Q: What does r2SCAN meta-GGA give for Heusler Co2NbAl (space group Fm-3m)?
A: The ε$_{2}$ at 3 eV excluding the intraband (Drude) term is 35 and the ε$_{2}$ at 5 eV excluding the intraband (Drude) term is 8.5.